Calculated properties

1. Hf2O6Ti (P2_1/c, no. 14): DD-r²SCANH with spin-orbit coupling lowest direct band-to-band transition energy minus band gap in DD-r2SCANH 0.08 eV
2. BeH6Li2Mg (P2_1/m, no. 11): r²SCAN mean atomic volume 8.4 Å³ per atom
3. Ba2Si3Zn (Fmmm, no. 69): r²SCAN volumetric mass density 4.55 g/cm³, atomization energy per atom 3.76 eV/atom, total density of states (TDOS) at EF 0.49 per eV per atom
4. MnRh2V (Fm-3m, no. 225): r²SCAN maximum atomic magnetic moment μ_max 3.87 Bohr magnetons, saturation magnetization 1.23 T, unsigned degree of spin polarisation at EF 67 %, magnetic energy difference ΔE = E_other − EFM (lowest-energy other order) 5 meV per magnetic atom